DFT results

Task: estimate the DFT (PBEsol) result for Zr2Si [I4/mmm, #139].
Answer: enthalpy of formation -0.77 eV per atom
In experiments on Zr2Si (I4/mcm), the formation enthalpy is -210 kJ/mol, or -0.724 eV/atom (298 K).

Task: estimate the r2SCAN meta-GGA result for a neutral Se antisite on the S site (Se(S)) (site 4 of 5) in Cd2Zn4S5Se [Cm, #8] (36-atom cell, from the pure elements).
Answer: E_form 0.21 eV

Q: What does DFT (PBEsol) give for a (010)-oriented surface of MgBe2S3 [Cc, #9] (5.5 Å film)?
A: The surface energy σ is 0.68 J m⁻².

Task: estimate the r2SCAN meta-GGA result for the (10-11) surface of Fe3Ga2 [R-3m] (8.3 Å film).
Answer: surface energy σ 1.62 J m⁻²

Q: What does PBEsol+D3(BJ) give for AgCuAl2Se4 [Amm2, #38]?
A: The calculated E_gap is 0.75 eV.

Task: estimate the r2SCAN meta-GGA result for Nb2CrPt9 [P4/mmm, #123].
Answer: lattice parameter a 3.962 Å and length of lattice vector c 11.84 Å

Q: What does GW (G0W0@r²SCAN) give for YCuMoWO8 [P1]?
A: The calculated E_gap is 1.73 eV.

Task: estimate the PET-MAD-S 1.6 (machine-learned potential) result for In3Al2P5 [Cm].
Answer: cell volume per atom 23.5 Å^3/atom

Q: What does HSE06 hybrid DFT give for an Ir-on-Ni substitution (Ir(Ni)) in a sheet of NiS2 (1 in 8)?
A: The E_vac − EF is 5.68 eV.

Q: What does WC give for In3LaY2Ga3 [Amm2]?
A: The density of states within about 0.4 eV of the Fermi energy is 0.578 states/eV per atom.

Task: estimate the r²SCAN+rVV10 result for MnCu2Al Heusler alloy [Fm-3m, #225].
Answer: density of states within about 0.4 eV of the Fermi energy 0.318 states/eV per atom, spin polarization near the Fermi level -12.02 % and maximum atom-resolved spin moment 3.807 Bohr magnetons
As measured, MnCu2Al (Fm-3m) has an ordered moment of 4 μB (Heusler, for Mn).

Task: estimate the r2SCAN meta-GGA result for Sc2C3N6 [R32, #155].
Answer: calculated E_gap 3.21 eV

Q: What does HSE03 give for CaYAuSn [F-43m, #216]?
A: The bulk modulus B0 is 60 GPa.

Q: What does DFT (PBEsol) give for the (11-20) surface of V2CGe [P63/mmc] (4.5 Å film)?
A: The density of states within about 0.2 eV of the Fermi energy is 0.894 states/eV per atom.

Q: What does r²SCAN+D3(BJ)-ATM give for a C-on-N substitution (C(N)) (next to 2 Hf and 4 Sc) in Sc5Hf3N8 [R-3m, #166] (1 in 16) (remark: doubtful: it includes the strain energy of another functional's geometry)?
A: The energy of substitution is 2.26 eV.

Task: estimate the SevenNet-l3i5 (machine-learned potential) result for VPd [P4/mmm, #123].
Answer: lowest zone-center optical phonon frequency (negative if imaginary) 90.00 cm^-1

Task: estimate the HISS result for a (110) film of RuIr8 (about 12 Å thick ({100} on the underlying cubic axes), with Au for the outermost Ir).
Answer: calculated E_gap 0.00 eV

Task: estimate the DFT (PBEsol) result for CsKNaP [P-3m1, #164].
Answer: polycrystalline shear modulus in the Voigt-Reuss-Hill approximation 7.48 GPa, Young's modulus (Voigt–Reuss–Hill average) 18.12 GPa, elastic stiffness c11 33.20 GPa, elastic stiffness c12 11.03 GPa and elastic stiffness c13 7.85 GPa

Q: What does r2SCAN meta-GGA give for a Co-on-Ag substitution (Co(Ag)) (site 2 of 2) in Ag3PS4 [Pmn21, #31] (1 in 12)?
A: The energy of substitution is 0.24 eV.

Q: What does PET-OMat-S (machine-learned potential) give for the (110) surface of HgSb2 [I41/amd] (6.2 Å film)?
A: The surface energy σ is 0.41 J m⁻².

Task: estimate the vdW-DF3-opt2 result for a (311)-oriented surface of WRh3 [Pm-3m, #221] (10.4 Å film).
Answer: E_vac − EF 4.85 eV

Q: What does r²SCAN+D3(BJ) give for GaAl4N2P3 [I-4m2, #119] (remark: doubtful: the gap is so narrow that the bands may be inverted)?
A: The me* is 0.15 m_e.

Q: What does r²SCAN+SOC give for a (100)-oriented surface of CsAlH2 [Cmcm, #63] (11.9 Å film) (remark: doubtful: it includes the strain energy of another functional's geometry)?
A: The surface energy σ is 0.34 J m⁻².

Task: estimate the r²SCAN+SOC result for a (311)-oriented surface of IrSn2 [Fm-3m, #225] (7.7 Å film).
Answer: density of states within about 0.2 eV of the Fermi energy 0.698 states/eV per atom